Crystal	Symmetry	Theory	Single-crystal elastic constant C44 [GPa]	Single-crystal elastic constant C55 [GPa]	Single-crystal elastic constant C66 [GPa]
orthorhombic CaNiAu	Imma	r²SCAN	54.4	47.4	37.8